At the hybrid DFT (HSE06) level, the (100) facet of RuSeTe (space group Pmn2₁) (9.8 Å slab) (remark: doubtful: the step to a band edge, which was taken from another method's bands, may not hold here) shows a calculated min. direct gap of 0.895 eV.
According to DFT (PBEsol), a neutral C vacancy in CoCO3 (space group R-3c) (30-atom cell) (remark: not the ground state) has a net magnetic moment of the simulation cell (spin only) of 15.92 μ_B and a highest spin magnetic moment among all atomic sites of 2.328 μ_B.
At the RPBE level, the point defect Nb_Ti (next to 6 Al and 8 Ti) in Al₃MoTi₄ (space group Cm) (-3% biaxial strain in the (100) plane (indexed on the ordered cell), 12.5% Nb doping) shows a near-Fermi-level density of states (DOS, window half-width ≈ 0.4 eV) of 0.887 states/eV per atom.
According to DFT (PBEsol), the (11-20) facet of ordered In₀.₅Al₀.₅As₀.₅Sb₀.₅ (space group P3m1) (6.5 Å slab) has an average distance from each atom to its closest neighbor of 2.544 Å, a height difference between the highest and lowest nuclei in the film of 4.882 Å and a closest atom–atom distance of 2.420 Å.
According to r2SCAN+rVV10, the (001) facet of B20 nickel monosilicide (11.2 Å slab) (remark: doubtful: it includes the strain energy of another functional's geometry) has an E_surf of 1.18 J m⁻².
At the DFT (PBEsol) level, Co₂NiRh₃ (space group R32) shows a calculated band gap Eg of 0.00 eV.
According to DFT (PBEsol), O substituting for N (next to 6 Hf) in Hf3ZrN4 (space group Pm-3m) (1 in 16) has a near-Fermi-level density of states (DOS, window half-width ≈ 0.4 eV) of 0.295 states/eV per atom.
According to DFT (PBE), the (110) facet of Fe₂Ni₃Ru (space group P4/mmm) (7.1 Å slab) (remark: doubtful: it includes the strain energy of another functional's geometry) has an E_surf of 2.36 J m⁻².